Simulation summary

DD-PBE0 on HSE06 geometries run on zinc-blende GaAs in F-43m, Ga on As's site next to N on As's site, charge +1, spin 1/2, about C1 symmetry finished: integrated spin density summed over all As sites = 0.41 electrons, integrated spin density summed over all Ga sites = 0.59 electrons, integrated spin density summed over all N sites = 0.00 electrons